Computed values

Task: estimate the HSE06 hybrid DFT result for the (101) surface of Zr3GeO8 (I-42m) (ending in O over Zr, from the bulk band edges).
Answer: ionization energy 7.3 eV

Q: What does r²SCAN+rVV10 give for the (111) surface plane of monoclinic NiS6F2 (C2/m) (terminated by F (out of SF) over Ni, F (out of SF) and S, from the bulk band edges)?
A: The ionization energy is 6.1 eV.

Q: What does HSE06 hybrid DFT give for the (010) surface plane of perovskite calcium hafnium sulfide (terminated by S over Hf, from the bulk band edges)?
A: The ionization energy is 6.8 eV.

Task: estimate the HSE06 hybrid DFT result for the (10-11) surface plane of rhombohedral K2Sn(NH2)6 (R-3) (terminated by H over NH2, from the bulk band edges).
Answer: ionization energy 5.2 eV

Task: estimate the HSE06 hybrid DFT result for the (001) surface of C13H10CdFNO5 (P-1) (ending in H over CHF, 2 C and 2 C, from the bulk band edges).
Answer: ionization energy 6.6 eV

Task: estimate the HSE06 hybrid DFT result for the (110) surface of CaMg3SiN4 (I41/a) (ending in N over Ca, Ca and N, from the bulk band edges).
Answer: ionization energy 4.5 eV

Q: What does HSE06 hybrid DFT give for the (010) surface plane of indium vanadate-I (terminated by 2 O (out of 6 O) over In, half a layer of V, 4 O (out of 6 O) and In2V2O4, from the bulk band edges)?
A: The ionization energy is 8.0 eV.

Q: What does r2SCAN meta-GGA give for the (10-14) surface plane of rhombohedral BeB12C2 (R-3m) (terminated by Be over 3 B, from the bulk band edges)?
A: The ionization energy is 5.4 eV.